{"compound": "BAs", "space_group": "R-3m", "method": "PBEsol on HSE06 bands with spin–orbit coupling", "μn (⊥ c, T = 300 K) [cm²/(V s)]": 861.8}
{"compound": "TiSiC2", "space_group": "P-4m2", "method": "PBEsol on HSE06 bands with spin–orbit coupling", "remark": "doubtful", "μn (⊥ c, T = 300 K) [cm²/(V s)]": 630.5, "electron mobility along the stress direction at room temperature [cm²/(V s)]": 630.5}